First-principles data

Sr2Mg2P3 in C2/m; r2SCAN; second-order elastic constant C11: 115 GPa; second-order elastic constant C12: 25.1 GPa; second-order elastic constant C13: 23.4 GPa; second-order elastic constant C22: 113 GPa; second-order elastic constant C23: 32.1 GPa; second-order elastic constant C33: 106 GPa
CaCo(PO4)2 in C2/m; r2SCAN+U; second-order elastic constant C11: 85.3 GPa; second-order elastic constant C12: 34.4 GPa; second-order elastic constant C13: 31.9 GPa; second-order elastic constant C22: 193 GPa; second-order elastic constant C23: 58.6 GPa; second-order elastic constant C33: 114 GPa
Sr3In2P4 in Pnnm; r2SCAN+rVV10; second-order elastic constant C11: 53.3 GPa; second-order elastic constant C12: 32.0 GPa; second-order elastic constant C13: 32.2 GPa; second-order elastic constant C22: 104 GPa; second-order elastic constant C23: 37.4 GPa; second-order elastic constant C33: 113 GPa
PdF4 in Fdd2; r2SCAN; second-order elastic constant C44: 23.6 GPa; second-order elastic constant C55: 19.0 GPa; second-order elastic constant C66: 41.7 GPa
Gd3Co2Ge4 in C2/m; r2SCAN; second-order elastic constant C44: 51.9 GPa; second-order elastic constant C55: 49.3 GPa; second-order elastic constant C66: 77.1 GPa; second-order elastic constant C15: 11.5 GPa; second-order elastic constant C25: 6.7 GPa; second-order elastic constant C35: -14.7 GPa
Gd2O2(CO3) (gadolinium dioxycarbonate) in Cmcm; r2SCAN; second-order elastic constant C44: 89.2 GPa; second-order elastic constant C55: 52.0 GPa; second-order elastic constant C66: 34.3 GPa
Ba5SrIn6 in Immm; r2SCAN; second-order elastic constant C44: 22.2 GPa; second-order elastic constant C55: 10.2 GPa; second-order elastic constant C66: 18.5 GPa
NbMo5 in C2/m; r2SCAN; second-order elastic constant C44: 157 GPa; second-order elastic constant C55: 94.0 GPa; second-order elastic constant C66: 93.0 GPa; second-order elastic constant C15: -0.9 GPa; second-order elastic constant C25: 0.2 GPa; second-order elastic constant C35: -1.0 GPa